| compound | system | theory | remark | quadrupole coupling C_Q of ¹⁷O [MHz] | field-gradient asymmetry η |
|---|---|---|---|---|---|
| amorphous InGaZnO4 of low density (5.53 g/cm³) | O atom (bonded to 3 In; 2.90 Å from the defect) at an O vacancy (charge +2; the missing O was bonded to 3 In and 1 Ga; nearest metals Ga at 2.1 Å, In at 2.3 Å, In at 2.6 Å, In at 2.6 Å and Ga at 3.3 Å) | r2SCAN | such values missed their lab check; a learned potential made the glass; includes a lasting rearrangement of the glass | 3.96 | 0.59 |